DFT results

1. Zn5S3Se2 [Cm]: HSE06 hybrid DFT cell volume per atom 21.2 Å³/atom
2. rhombohedral Ga$_{3}$In$_{2}$P$_{4}$Sb [R3m, rhombohedral]: DFT-LDA cell volume per atom 23.4 Å³/atom
3. TaRhP [P-62m]: DFT (PBEsol) cell volume per atom 14.0 Å³/atom
4. rhombohedral Pt$_{3}$Ca$_{2}$Si [R-3m, rhombohedral]: vdW-DF2 cell volume per atom 19.9 Å³/atom
5. Cd3Zn2Se4Te [Cm], at 4 GPa: r2SCAN meta-GGA cell volume per atom 25.7 Å³/atom
6. SnHgS2 [P3m1]: vdW-DF-cx (remark: doubtful: it relaxed to a cell whose proportions differ from the given one's by over 8%) cell volume per atom 23.7 Å³/atom
7. tetragonal Ga$_{2}$Sc$_{2}$Y$_{3}$N$_{7}$ [I4/mmm, tetragonal]: DFT (PBEsol) cell volume per atom 12.3 Å³/atom
8. tetragonal NbTa$_{5}$Si$_{2}$ [P-4m2, tetragonal]: PET-MAD-S 1.6 (machine-learned potential) cell volume per atom 16.6 Å³/atom
9. monoclinic AgKO$_{2}$ [C2/c, monoclinic]: r2SCAN meta-GGA cell volume per atom 19.7 Å³/atom
10. tetragonal CaS$_{3}$ [P-42$_{1}$m, tetragonal]: DFT (PBEsol) cell volume per atom 19.3 Å³/atom
11. tetragonal Ru$_{2}$VZr [P4/mmm, tetragonal]: HISS cell volume per atom 15.6 Å³/atom
12. orthorhombic AgYSrSe$_{3}$ [Cmcm, orthorhombic]: HSE06 hybrid DFT cell volume per atom 25.8 Å³/atom